a single Pt adatom at a close-packed step of Ir(100) was studied in RPBE (remark: the same calculation in r2SCAN+rVV10 missed its lab check on metal adatoms), where its step-foot adsorption energy, E_ads = E(slab+atom) − E(slab) − E(atom) equals -5.242 eV. Within r2SCAN with HSE06 band edges, a Se_O center in α-tellurium dioxide [#92] (remark: the host's gap may be too narrow; the carriers probably lie mostly on the host's atoms) is found to have a (0/-2) transition level above the valence band of 3.27 eV and a (0/-2) transition level below the conduction band of 0.89 eV. Within PBEsol on rescaled r2SCAN geometries, O trapped at a vacancy of C in niobium monocarbide [#225] (O in 6-fold Nb coordination) (remark: not checked against measurements) is found to have an interstitial O–vacancy binding energy without zero-point correction (positive = attractive) of 4.34 eV and a zero-point-corrected vacancy binding energy E_bind of interstitial O (ZPE from r2SCAN, positive when binding is favorable) of 4.35 eV. Within r2SCAN+rVV10, the band of the scissor of NH2 bonded to Si (4 modes per cell) at the reacting site before the step N-H* + Hf(NMe2)4 → N-Hf(NMe2)3* + HNMe2 on β-Si3N4(10-10) with 4.5 NH2 and 4.5 NH per nm² (1.3 nm² cell) (remark: not checked against measurements) is found to have an infrared intensity I_⊥ (per cell, field perpendicular to the surface plane) of 85 km/mol. Within harmonic transition-state theory on optB88-vdW//rev-vdW-DF2, the dissociation of adsorbed AlHCl2 into adsorbed AlCl2 and H on Co(0001) (remark: the same calculation in rev-vdW-DF2 missed its lab check on barriers; no saddle, as the path falls straight to the products) is found to have a log10 of the reverse reaction rate per site in s⁻¹ at unit coverages and 300 °C of 7.4 and a log₁₀ of the surface reaction probability per collision from the gas phase at 300 °C of 0.0. The reaction Si* + 4 CH3SH(g) → Si vacancy holding 4 H + Si(SCH3)4(g) at a top Si atom (originally bonded to 4 O) on amorphous SiO2 bearing 1.4 free OH groups per nm² (1.45 nm² surface cell) was studied in r2SCAN+rVV10 (remark: this method missed its lab check on which materials etch; a state may be metastable; another Si also takes a fifth neighbour, which the equation doesn't show; one patch of a glass that a learned potential made; the site is in a strained three-membered ring; the surface is metastable, as it has a lower form), where its net reaction energy per atom removed equals -0.89 eV. An Al_Si center in zircon (ZrSiO4) (charge +1, spin 1, about C2 symmetry, nucleus: Al with 4 O at 1.68 to 1.79 Å, part of the defect, 1.79 Å from the atom with the most spin) was studied in DD-PBE0 on HSE06 geometries (remark: a lower, rearranged state exists), where its quadrupole coupling constant C_Q(²⁷Al) equals -19.5 MHz and its Voronoi atomic spin population ρ equals -0.005 electrons. the reaction Ru(C6H6)(chd)* → Ru(C6H6)* + chd* on Al-terminated RuAl(100) precovered with 14.9 Al per nm² (1.61 nm² cell, chd: 1,3-cyclohexadiene) was studied in harmonic transition-state theory on optB88-vdW//rev-vdW-DF2 (remark: the same calculation in rev-vdW-DF2 missed its lab check on clean surfaces' barriers; the barrier may be too high, as the path starts above the reactants' lowest state; the layer is metastable; no saddle, and the path may rise further; may be too fast, as any rise to the separated fragments isn't counted), where its log10 of the forward rate constant in s⁻¹ at 200 °C equals -19.2, its log10 of the forward rate constant in s⁻¹ at 300 °C equals -13.5, its log10 of the forward rate constant in s⁻¹ at 400 °C equals -9.6 and its log₁₀ of the surface reaction probability per collision from the gas phase at 300 °C equals -22.6. Within CCSD(T)//ωB97X-D3(BJ), the gas-phase dissociative ionization e⁻ + InMe3(NCMe) → InMe2(NCMe)⁺ + CH3 + 2 e⁻ (NCMe: acetonitrile) (remark: not checked against measurements) is found to have a thermodynamic threshold energy at 0 K of 7.65 eV. Mn substituting for Cu at the Σ5 (310)[001] symmetric tilt grain boundary in fcc Cu (one Mn atom per 0.20 nm² of boundary, pulled along its normal at 0 K with the lateral lattice held, 40-site bicrystal 3.6 Å across at its narrowest with boundaries 12 Å apart, strain counted from the clean bicrystal's length, tension positive) was studied in RPBE, where its normal stress at 18% elongation equals 14.9 GPa and its normal stress at 18.75% elongation equals 15.1 GPa. the reaction Al(CH3)3* → Al(CH3)2* + CH3* on Al-terminated γ-TiAl(110) precovered with 4.4 N(CH3)2 per nm² (surface cell area 1.37 nm²) was studied in harmonic transition-state theory on r2SCAN+rVV10//rev-vdW-DF2 (remark: the same calculation in rev-vdW-DF2 missed its lab check on clean surfaces' barriers; an adsorbed state may be short-lived; it may split as it lands; the saddle has no imaginary mode on a rigid slab; the layer rearranges into a higher form than its reference, and a lower one may exist; the slab's lower magnetic state isn't used), where its log10 of the forward rate constant in s⁻¹ at 200 °C equals -4.6, its log10 of the forward rate constant in s⁻¹ at 300 °C equals -2.2 and its log10 of the forward rate constant in s⁻¹ at 400 °C equals -0.5. rock salt GaN with Cr on 8.33% of the cation sites (stress-free, one quasi-random Ga44Cr4N48 cell) was studied in r2SCAN+rVV10 (remark: not checked against measurements; an electronic state is unsure), where its unit-cell parameter a equals 4.207 Å. Within BEEF-vdW on rev-vdW-DF2 geometries, an ordered monolayer of the phosphonic acid C6H7O3P (R-PO(OH)2 → RPO3H* + ½ H2, R = phenyl) on bare (110)-oriented niobium surface (4.34 molecules/nm², 2 per cell) (remark: not checked against measurements) is found to have a SAM formation energy per molecule vs the unfunctionalized surface and gas-phase precursor (negative if exothermic) of -2.79 eV and a work function of the unfunctionalized surface of 4.68 eV. Within RPBE at r2SCAN's lattice, H_i–La_Hf in monoclinic hafnia (charge -2, C1 symmetry, local vibrational mode: the 3rd highest of 3) is found to have a harmonic wavenumber for a supercell of 96 lattice sites with single-k-point sampling of 964 1/cm. P_N–Mn_Ga in wurtzite gallium nitride (charge +1, spin 3/2, about Cs symmetry, nucleus: Mn with 3 N at 1.88 to 1.89 Å and 1 P at 2.21 Å, part of the defect and with the most spin) was studied in HSE06, where its Voronoi atomic spin population ρ equals 3.176 electrons, its local s-channel spin population (PAW-sphere projection) equals 0.026 electrons, its spin-up minus spin-down p occupation in the atom's PAW sphere equals 0.028 electrons and its d-orbital spin population in the atom's PAW sphere equals 3.065 electrons. An F atom (in F3Ti; bonded to Ti; one of 3 alike) of the adsorbed product of the step O-H* + TiF4 → O-TiF3* + HF on hydroxylated anatase TiO2(001), with 4.7 terminal OH per nm² (coverage 0.78 per nm²) was studied in PBEsol ΔSCF on r2SCAN+rVV10 geometries (remark: not checked against measurements; the real surface's full reconstruction is left out; the product may have lower forms), where its F 1s BE shift (reference: F attached to Ti in TiF4 vapor) equals -2.79 eV. Within HSE06 ΔSCF on r2SCAN geometries, Si_Hf–Si_Hf in hafnium silicate [#141] (charge -2, atom: O with 2 Si at 1.59 to 1.62 Å, 1.6 Å from the defect) (remark: such values missed their lab check) is found to have a ΔBE(O 1s) vs. defect-free bulk of -0.44 eV. the reaction Ru(EtCp)2* + O* → Ru(EtCp)* + cyclo[C(CH2CH3)CHCH(O)CHCH]* on Ru(10-11) was studied in RPBE//rev-vdW-DF2 (remark: only an estimate, as no saddle converged), where its activation barrier from reactants adsorbed at infinite separation equals 1.56 eV. A N_i center in tantalum disilicide [#180] (p(NH3) = p(H2) = 1 bar, assuming no compound formation) was studied in r2SCAN+rVV10 on rescaled r2SCAN geometries (remark: not checked against measurements), where its base-10 logarithm of the solid solubility of nitrogen at 100 °C in atoms per matrix atom equals -30.9, its base-10 logarithm of the solid solubility of nitrogen at 400 °C in atoms per matrix atom equals -16.7 and its base-10 logarithm of the solid solubility of nitrogen at 800 °C in atoms per matrix atom equals -9.9. An O atom (in ClMoO2; bonded to Mo) of reacted MoO2Cl2 (split into ClMoO2 (on O and Y) and Cl (on Y)) on bixbyite-phase Y2O3 (111) surface after fluorination (3.1 × 10¹⁴ bridging F atoms/cm²) (adsorbed at a surface density of 0.52 × 10¹⁴ per cm²) was studied in PBEsol ΔSCF on r2SCAN+rVV10 geometries (remark: not checked against measurements; other products may be lower; less sure, as electrons probably drifted into a level that the hole pulls down), where its O 1s BE shift (reference: O attached to Mo in MoO2Cl2 vapor) equals -2.14 eV. Within HSE06, a Fe_Mg center in B1 magnesium oxide (charge +2, spin 2, about D4h symmetry, nucleus: O with 1 Fe at 2.09 Å and 5 Mg at 2.11 to 2.16 Å, 2.09 Å from the atom with the most spin, mean of 2 alike) is found to have a spin-up minus spin-down p occupation in the atom's PAW sphere of 0.118 electrons. the reaction Rh(EtCp)(cod)* → Rh(cyclo[CH2CH2CHCHCH2CHCHCH])(EtCp)* + H* on Rh(211) precovered with 1.1 (EtCp) per nm² (1.78 nm² cell, cod: 1,5-cyclooctadiene) was studied in r2SCAN+rVV10//rev-vdW-DF2 (remark: the same calculation in rev-vdW-DF2 missed its lab check on clean surfaces' barriers; an adsorbate's ring lies on the surface, and has nearly left its metal; the slab's lower magnetic state isn't used), where its transition-state energy relative to the adsorbed reactant equals 0.68 eV. The reaction Al(CH3)2* → AlCH3* + CH3* (decomposition of an adsorbed fragment; the group's CH3 moves to a surface In atom that is bonded to its site, and its Al atom bonds to a surface P atom that is two bonds from its site) at two bonded surface atoms (In-CH3 and P-Al(CH3)2) on otherwise clean InP(110) (1.47 nm² cell) was studied in RPBE//r2SCAN+rVV10 (remark: r2SCAN+rVV10 missed its lab check on barriers; the surface rearranged as it relaxed), where its barrier height with respect to the start of the path equals 0.69 eV and its E_a,rev equals 0.17 eV. An Al atom (bonded to 3 C, and to N of the surface) of intact adsorbed AlMe3 on Si(100)-(2×1), with one NH2 and one H on each dimer, and every NH2 on the same side of the row (coverage 0.85 per nm²) was studied in PBEsol ΔSCF on r2SCAN+rVV10 geometries (remark: its lab check passed, but had no case like this; its calibration, in a metal, may not carry over), where its BE(Al 2p3/2) relative to E_vac of the surface prior to adsorption (single-line experimental calibration) equals 76.14 eV.